Computed values

At the r2SCAN ΔSCF on r2SCAN+rVV10 geometries level, a C atom (bonded to 3 H and Si) of intact adsorbed SiMe(NMe2)3 on Cu(111) (clean surface) (θ = 1.14 nm⁻²) (remark: not checked against measurements) shows an initial-state part of the C 1s shift (relative to C bonded to 3 H and Si in gaseous SiMe(NMe2)3, after adding the adsorbate-free surface's work function) of 2.01 eV.